{"compound": "triclinic Cu6InB6Se6", "space_group": "P-1", "method": "r2SCAN", "calculated density [g/cm³]": 5.66, "atomisation energy per atom [eV atom⁻¹]": 4.29}
{"compound": "monoclinic KSbS2", "space_group": "C2/c", "method": "the Bethe-Salpeter equation (on r2SCAN's bands)", "S1 exciton binding energy (BSE) [eV]": 0.309, "energy of the first bright exciton relative to the lowest singlet exciton [meV]": 153, "E(first non-dark singlet) − E(S1) [meV]": 153, "total oscillator strength f_tot of the first bright exciton [per nm³]": 0.34, "lowest bright exciton oscillator strength for optimally polarised light [per nm³]": 1.0, "exciton singlet–triplet splitting [meV]": 131.4}
{"compound": "Sc3InN2", "space_group": "P63/mmc", "method": "r2SCAN", "mean atomic volume [Å^3/atom]": 15.1}
{"compound": "tetragonal Al2MoN4(101)", "space_group": "I-42d", "method": "r2SCAN", "remark": "may be polar", "E_surf [J/m^2]": 2.36}
{"compound": "Lu2Co3Ni", "space_group": "P4332", "method": "r2SCAN", "calculated density [g/cm³]": 11.09, "atomisation energy per atom [eV atom⁻¹]": 4.83, "Fermi-level density of states [per eV per atom]": 0.611}
{"compound": "rhombohedral ThB2C", "space_group": "R-3m", "system": "spin-orbit: if heavy", "method": "the Boltzmann equation for a metal (r2SCAN, scaled by Ziman's formula, with PBEsol's spin-orbit correction)", "phonon contribution to the resistivity at 77 K from Ziman's formula with the r2SCAN functional and any spin-orbit coupling (SOC) correction [μΩ-cm]": 1.53}
{"compound": "Cs4Hg3Zn3Ge2Se12", "space_group": "C2/c", "method": "HSE06", "calculated minimum direct band gap [eV]": 1.85}
{"compound": "trigonal BPH4", "space_group": "P3_1", "method": "HSE06", "calculated minimum direct band gap [eV]": 6.63}
{"compound": "rhombohedral RbNbO3", "space_group": "R3m", "system": "spin polarization neglected", "method": "r2SCAN+rVV10", "formation energy [eV atom⁻¹]": -2.77}
{"compound": "orthorhombic K2OsO4", "space_group": "Pbam", "method": "r2SCAN+rVV10", "shear modulus [GPa]": 29, "modulus of elasticity [GPa]": 77}
{"compound": "tetragonal CaLaC4", "space_group": "P4/mmm", "method": "r2SCAN, from the optical spectrum", "Drude plasma frequency [eV]": 4.42}
{"compound": "Co2AlSi2", "space_group": "P3m1", "method": "Meep, on r2SCAN", "contrast for dense lines and spaces on the mask [%]": 95.1, "reticle-induced offset in best focus between two pitches [nm]": 5.3}